Simulation summary

DFT (PBEsol) predicts that the (101) face of CaLaCo4P4 (P4/mmm) (d_slab = 3.5 Å) has a net magnetization of 0.24 μ_B/atom.
vdW-DF-cx gives Mn2BrI5 (Amm2) a net magnetization of 1.00 μ_B/atom.
DFT (PBEsol) gives CrPd3Cu3 (P63/m) (remark: not the ground state) a net magnetization of 0.50 μ_B/atom.
hybrid DFT (HSE06) predicts that the (010) face of FeCo6Ga5 (Cmmm) (d_slab = 12.1 Å) (remark: doubtful: the cells may be in different spin or electronic states, so their differences needn't come from the stated change) has a net magnetization of 0.95 μ_B/atom.
GAM predicts that Ni7Al (I4/mmm) has a net magnetization of 0.36 μ_B/atom.
hybrid DFT (HSE06) predicts that a (010) film of CoPt3Ni3 (thickness ≈ 7 Å, indices referred to the ordered cell, Pd substituted for the outermost Pt) has a net magnetization of 0.85 μ_B/atom.
DFT (r2SCAN) gives the (001) surface of Ti6MoCo5 (Immm) (18.8 Å film) (remark: doubtful) a net magnetization of 0.18 μ_B/atom.
DFT (r2SCAN) gives a (001) film of FeCo6Ni2 (thickness ≈ 10 Å, indices referred to the ordered cell, Mn substituted for the outermost Co) a net magnetization of 2.14 μ_B/atom.
hybrid DFT (HSE06) predicts that the (100) face of Cs2VCl4Br2 (I4/mmm) (d_slab = 11.0 Å) has a net magnetization of 0.11 μ_B/atom.
AK13 predicts that ScIn2CrO6 (R3) has a net magnetization of 0.30 μ_B/atom.
MS-PBEl gives Co8Fe4Si3Ge (P4/mmm) a net magnetization of 1.42 μ_B/atom.
DFT (PBEsol) gives the (11-20) face of Co4PtNi (P6/mmm) (d_slab = 8.0 Å) a net magnetization of 1.38 μ_B/atom.